Computed values

- Mo(110)-(2×1)-O (θ = 1/2, 3-fold hollow sites), O atom (bonded to C, and to 2 Mo of the surface) of intact adsorbed tBuCOOH, θ = 0.89 nm⁻²: r2SCAN on r2SCAN+rVV10 geometries O Bader charge (ground state) -1.26 e, Q_Bader of O (final state, incl. core-hole charge) -0.78 e, number of electrons gained by the adsorbate on core-hole formation from Bader analysis, which overestimates the charge transfer 0.53
- diamond cubic Si (space group Fd-3m), interstitial C next to interstitial C, charge -1, spin 1/2, about Cs symmetry, nucleus: C with 3 Si at 1.79 to 1.86 Å, part of the defect and with the most spin: HSE06 ¹³C isotropic hyperfine parameter a_iso 53.2 MHz, anisotropic ¹³C HFC A_aniso (A∥ = A_iso + 2A_aniso) 50.7 MHz, site spin magnetisation (Voronoi-cell integration) 0.593 electrons, s contribution to the site's PAW-sphere spin magnetisation 0.017 electrons, atomic p spin population ρ_p (PAW sphere) 0.289 electrons
- polar orthorhombic (Pca21) ZrO2 with Gd on 3.12% of the cation sites and F on 1.56% of the anion sites, stress-free, one quasi-random Zr31GdO63F cell: LDA (remark: not checked against measurements) mean high-frequency relative permittivity 5.44
- the reaction Ti(CH3)Cl* → TiCl* + CH3* on Si-terminated C49-TiSi2(021) (axes a < c < b): harmonic transition-state theory on r2SCAN+rVV10//rev-vdW-DF2 (remark: the same calculation in rev-vdW-DF2 missed its lab check on barriers; the barrier may be too low, as DFT didn't follow the whole path) log10 k_fwd (s⁻¹) at 200 °C 10.7, log10 k_fwd (s⁻¹) at 300 °C 11.0, log10 k_fwd (s⁻¹) at 400 °C 11.2, log10 of the site-normalized backward rate constant in s⁻¹ at unit coverages, 300 °C 4.2
- amorphous phase of In-Ga-Zn-O with 1:1:2 cation stoichiometry, random atom, without defects: r2SCAN ΔSCF (remark: not checked against measurements; a learned potential made the glass) average Ga 2p binding energy shift of 12 sites with respect to the Ga average in the defect-free film -0.01 eV, E_b(Ga 2p, lowest of 12 sites) − E_b(Ga 2p, defect-free film mean) -0.41 eV, maximum ΔE_B(Ga 2p) over 12 sites, referenced to the mean for Ga in the defect-free film 0.42 eV, 1σ of the Ga 2p CLS (N = 12 sites) 0.25 eV, Ga 2p BE shift vs. the defect-free film's Ga mean (average of the 8 sites with 4 O as bonded neighbors) -0.03 eV, Ga 2p BE shift vs. the defect-free film's Ga mean (average of the 4 sites with 5 O as bonded neighbors) 0.04 eV
- gaseous NiF⁺, triplet, cation of: nickel monofluoride: ωB97M-V//ωB97X-D3(BJ) (remark: the singlet is spin-contaminated, so the true gap is probably about twice this) singlet–triplet electronic energy gap (E_S − E_T) 0.58 eV
- monoclinic (P21/c) HfO2 with Al on 12.5% of cation sites and F on 6.25% of anion sites, unstressed, disorder represented by a single Hf28Al4O60F4 quasirandom cell: HSE06 mean static relative permittivity at constant strain 16.9, lowest principal static dielectric constant at constant strain 14.4, intermediate principal static dielectric constant at constant strain 17.5, highest principal static k value at fixed strain 18.9
- amorphous phase of In-Ga-Zn-O with 2:1:2 cation stoichiometry, Zn atom (bonded to 5 O at 1.99 to 2.18 Å), pristine structure from quench run 1: r²SCAN (remark: such values missed their lab check; a learned potential made the glass) ⁶⁷Zn quadrupolar coupling constant C_Q -10.1 MHz, quadrupolar asymmetry 0.74